First-principles data

At the PBEsol level, the (11-20) alpha-GeTe surface (10.4 Å thick film) shows an ionization energy of 4.78 eV.
At the LDA level, the (11-20) In₃Ga₂P₂As₃ surface in R3m, #160 (8.2 Å thick film) (remark: doubtful: it includes the strain energy of another functional's geometry) shows a surface formation energy of 0.70 J/m^2.
According to PBEsol, Al₂PAs in R3m, #160 has a length of lattice vector a of 3.941 angstrom, a lattice constant c of 19.32 angstrom, a calculated density of 3.064 g cm⁻³, a mean nearest-neighbour distance of 2.393 angstrom and an avg. distance from As to its 4 NNs of 2.439 angstrom.
At the PBE level, V₂CN in P4/mmm, #123 shows a N(E) within ~0.2 eV of EF of 0.678 states/eV per atom and an average vF of 4.477 10⁵ m/s.
According to PET-MAD-S 1.6 (machine-learned potential), Ti₃S₄ in P6₃/m, #176 (remark: without LO-TO splitting) has a highest phonon wavenumber at q = 0 (without LO–TO splitting) of 392 1/cm.
At the PBEsol level, the (001) SiGe surface in C2/m, #12 (H-capped slab of thickness 13.4 Å) shows an electron affinity (EA) of 3.80 eV.
At the r2SCAN+D3(BJ) level, InGa3Te2SeS in Cm shows a V/N of 28.1 A^3/atom.
At the PBEsol level, an In_Sn center in cubic K₂Sn₂O₃ (substituted fraction x = 1/8) shows a length of lattice vector a of 8.308 angstrom, an average of the 3 shortest interatomic distances from the doping site of 2.131 angstrom and a ΔV_atom/V_atom of -0.301 %.
According to PBEsol, a neutral O interstitial in W2Nb2C3 in I4/mmm (35-atom cell) has a largest atomic shift in the host crystal of 0.162 angstrom.
At the PBE+D3(BJ) level, a two-dimensional crystal of Bi₂Te₂S in R3m, #160 (thickness of 2 layers) (remark: doubtful) shows an ionization energy of 4.65 eV.
According to r2SCAN, Cd₄Mg₃ZnSe₃Te₅ in Pm, #6 has a hole conductivity effective mass (directional harmonic mean) of 0.386 mₑ and an energy of mixing ΔE_mix (reference states: Cd₄Zn₄Se₃Te₅ and Cd₄Mg₄Se₃Te₅, both in space group Pm) of 8.001 meV per atom.
According to PET-OMAD-S+D3(BJ) (machine-learned potential), BiSb₃Se₂Te₃S in Cm, #8 has a ΔHf of -0.21 eV per atom.